Within SevenNet-0 (machine-learned potential), InGa5Sb3As3 (Pmm2) (remark: without LO-TO splitting) is found to have a highest zone-center phonon of 206 cm⁻¹.
Within DFT (PBEsol), Ba2La2O5 (P4/mmm, #123) (remark: without LO-TO splitting) is found to have a highest zone-center phonon of 601 cm⁻¹.
Mg2Nb2O7 (C2/m) was studied in DFT (PBEsol) (remark: without LO-TO splitting), where its highest zone-center phonon equals 914 cm⁻¹.
Within rVV10, C8H4Cr2Te8P2 (Cmce, #64) (remark: without LO-TO splitting) is found to have a highest zone-center phonon of 2337 cm⁻¹.
C12H14MnN4O14 (P-1, #2) (at 1 GPa) was studied in rVV10 (remark: doubtful; without LO-TO splitting), where its highest zone-center phonon equals 3545 cm⁻¹.
Within PET-OMat-S (machine-learned potential), NbWOs6 (P-3m1) (remark: without LO-TO splitting) is found to have a highest zone-center phonon of 214 cm⁻¹.
Within DFT (PBEsol), KNaLiCu3P2 (R3m) (remark: without LO-TO splitting) is found to have a highest zone-center phonon of 397 cm⁻¹.
Cd2ZnSe2Te (I-4m2) was studied in DFT (PBEsol) (remark: without LO-TO splitting), where its highest zone-center phonon equals 196 cm⁻¹.
Cd3Hg3S2Se4 (P3m1, #156) was studied in SevenNet-0 (machine-learned potential) (remark: without LO-TO splitting), where its highest zone-center phonon equals 244 cm⁻¹.
Within Stillinger-Weber (force field), Cd5Hg2Te7 (R3m) (remark: without LO-TO splitting) is found to have a highest zone-center phonon of 203 cm⁻¹.
Zr3TaSe8 (R-3m, #166) was studied in rVV10 (remark: without LO-TO splitting), where its highest zone-center phonon equals 248 cm⁻¹.
Cs3GaF6 (I4/mmm, #139) was studied in SevenNet-l3i5+D3(BJ) (machine-learned potential) (remark: without LO-TO splitting), where its highest zone-center phonon equals 501 cm⁻¹.
OsNiF6 (R-3, #148) was studied in MACE-MPA-0 (machine-learned potential) (remark: without LO-TO splitting), where its highest zone-center phonon equals 601 cm⁻¹.
Pb3SSe2 (P-3m1) (-1.5% biaxial strain in the (0001) plane) was studied in DFT (r2SCAN) (remark: without LO-TO splitting), where its highest zone-center phonon equals 207 cm⁻¹.
Within MACE-MPA-0 (machine-learned potential), Sc3Au4 (I4/mmm) (remark: without LO-TO splitting) is found to have a highest zone-center phonon of 205 cm⁻¹.
AlMoIrRh (Pmmm, #47) was studied in DFT (PBEsol) (remark: without LO-TO splitting), where its highest zone-center phonon equals 318 cm⁻¹.
Within MACE-MPA-0 (machine-learned potential), SrCoMgGa2 (P4/mmm) (remark: without LO-TO splitting) is found to have a highest zone-center phonon of 352 cm⁻¹.
MgP2O6 (magnesium metaphosphate) (C2/m, #12) was studied in DFT (PBEsol) (remark: without LO-TO splitting), where its highest zone-center phonon equals 1245 cm⁻¹.
Within PET-OMat-S (machine-learned potential), PtAl4Ge (P4/mmm, #123) (remark: without LO-TO splitting) is found to have a highest zone-center phonon of 299 cm⁻¹.
Au4Si3Sb (I4/mmm, #139) was studied in PET-OMat-S (machine-learned potential) (remark: without LO-TO splitting), where its highest zone-center phonon equals 304 cm⁻¹.
Within MACE-MPA-0 (machine-learned potential), YGe3O6H3 (R3m, #160) (remark: without LO-TO splitting) is found to have a highest zone-center phonon of 3640 cm⁻¹.
TlSe-type thallium indium disulfide (I4/mcm, #140) was studied in DFT (PBEsol) (remark: without LO-TO splitting), where its highest zone-center phonon equals 330 cm⁻¹.
Within MACE-MPA-0 (machine-learned potential), Cr3Si (trichromium silicide) (Fm-3m, #225) (remark: without LO-TO splitting) is found to have a highest zone-center phonon of 301 cm⁻¹.
Within PET-MAD-S 1.6 (machine-learned potential), BeHgSi2N4 (C222, #21) (remark: without LO-TO splitting) is found to have a highest zone-center phonon of 1232 cm⁻¹.
Within PET-OMat-S (machine-learned potential), TiMn4Mo5 (P4/mmm, #123) (remark: without LO-TO splitting) is found to have a highest zone-center phonon of 289 cm⁻¹.
Within DFT (PBEsol), CsK3S2 (P-4m2) (remark: without LO-TO splitting) is found to have a highest zone-center phonon of 183 cm⁻¹.
Within DFT (PBEsol), Fe4Pt3Pd (Pmmm, #47) (remark: without LO-TO splitting) is found to have a highest zone-center phonon of 244 cm⁻¹.
MgCdHg2Se4 (R3m, #160) was studied in PET-MAD-S 1.6+D3(BJ) (machine-learned potential) (remark: without LO-TO splitting), where its highest zone-center phonon equals 304 cm⁻¹.
C46H54Si2 (P-1, #2) was studied in rVV10 (remark: without LO-TO splitting), where its highest zone-center phonon equals 3135 cm⁻¹.
Within SevenNet-0 (machine-learned potential), CaAu3Ni2 (P6/mmm, #191) (remark: without LO-TO splitting) is found to have a highest zone-center phonon of 257 cm⁻¹.
IrGe (F-43m) was studied in DFT (LDA) (remark: without LO-TO splitting), where its highest zone-center phonon equals 277 cm⁻¹.
Within HSE03, Pd5Au (P4/mmm, #123) (remark: without LO-TO splitting) is found to have a highest zone-center phonon of 210 cm⁻¹.